PBEsol gives the point defect Cl_{O} in CaCu6O8 (Fm-3m, no. 225) (1-in-32 replacement) a near-Fermi-level density of states (DOS, window half-width ≈ 0.4 eV) of 0.486 states/eV per atom.

r2SCAN predicts that Co4Ge4Nb2Zr (Immm, no. 71) has a near-Fermi-level density of states (DOS, window half-width ≈ 0.4 eV) of 0.627 states/eV per atom and an enthalpy of mixing ΔH_mix from the Immm end members Nb3Co4Ge4 and Zr3Co4Ge4 of -16.81 meV/atom.

PBEsol gives the neutral point defect C_{i} in CuGaSi2Sr (I-4m2, no. 119) (25 atoms/cell) a near-Fermi-level density of states (DOS, window half-width ≈ 0.4 eV) of 0.288 states/eV per atom.

r2SCAN gives AlSc6Sn (P4/mmm, no. 123) a near-Fermi-level density of states (DOS, window half-width ≈ 0.4 eV) of 1.432 states/eV per atom.

PBEsol predicts that Ti2V2CrC5 (R3m) has a near-Fermi-level density of states (DOS, window half-width ≈ 0.4 eV) of 0.483 states/eV per atom, a largest local spin magnetic moment μ_spin of 0.000 μ_B and a degree of spin polarisation around E_F of 0.82 %.

r2SCAN gives the point defect Rh_{Ti} in B2 RuTi (Pm-3m, no. 221) (1-in-16 replacement) a near-Fermi-level density of states (DOS, window half-width ≈ 0.4 eV) of 0.416 states/eV per atom.

HSE06 gives the point defect Li_{Pd} (site 2 of 2) in Ag3NiPd2Sn2 (Pm, no. 6) (1-in-8 replacement) a near-Fermi-level density of states (DOS, window half-width ≈ 0.4 eV) of 0.319 states/eV per atom.

v2-sregTM predicts that the neutral point defect V_{Al} (14-fold site) in Ag4Al8Y (C2/m, no. 12) (26 atoms/cell) has a near-Fermi-level density of states (DOS, window half-width ≈ 0.4 eV) of 0.284 states/eV per atom.

HSE06 gives Hf substituting for Sc (12-fold site) in Sc6ZnSb2 (P-62m) (16.7% Hf) a near-Fermi-level density of states (DOS, window half-width ≈ 0.4 eV) of 0.773 states/eV per atom.

TM predicts that Co4PdPt3 (P4/mmm, no. 123) has a near-Fermi-level density of states (DOS, window half-width ≈ 0.4 eV) of 0.987 states/eV per atom, a degree of spin polarisation around E_F of -60.94 % and a largest local spin magnetic moment μ_spin of 1.977 μ_B.

r2SCAN predicts that LaPSY (R3m, no. 160) has a near-Fermi-level density of states (DOS, window half-width ≈ 0.4 eV) of 0.348 states/eV per atom.

r²SCAN+SOC predicts that the point defect Cu_{Rh} in Mn3Nb2Rh (P63/mmc, no. 194) (1-in-6 replacement) has a near-Fermi-level density of states (DOS, window half-width ≈ 0.4 eV) of 0.976 states/eV per atom.